cubic Ba2PtZrO6 in Fm-3m, no. 225, barium-on-platinum antisite defect | r²SCAN with HSE06 band edges (remark: further charges may be stable) | classical activation energy for non-radiative electron capture by a centre of charge -1 0.32 eV